Compound  Symmetry  Theory  Remark  Energy of mixing ΔE_mix (reference states: La3PSe2 and La3PS2, both in space group Immm) [meV/atom]
La3PSeS  C2  BEEF-vdW  doubtful: it includes the strain energy of another functional's geometry  5.184